When β-GeBr₄ is calculated with HSE06 hybrid DFT, the calculated band gap is 4.21 eV. When Li₅NIBr [Imm2] is calculated with HSE06 hybrid DFT, the calculated band gap is 3.38 eV. When SrN₂H₄ [P2₁/c] is calculated with HSE06 hybrid DFT, the calculated band gap is 3.77 eV. When RbLuNiS3 [P21/m] is calculated with r²SCAN+rVV10, the calculated band gap is 0.17 eV. When NiTeO₄ [P2/m] is calculated with HSE06 hybrid DFT, the calculated band gap is 2.60 eV. We ran r2SCAN meta-GGA on Cu₂HfScGe₂ [P3m1] and found that its calculated band gap is 0.00 eV. We ran HSE06 hybrid DFT on Pb₉Rb₄ [P2₁/m] and found that its calculated band gap is 0.60 eV. We ran HSE06 hybrid DFT on Co2Mn3O8 [Pmn21] and found that its calculated band gap is 2.37 eV.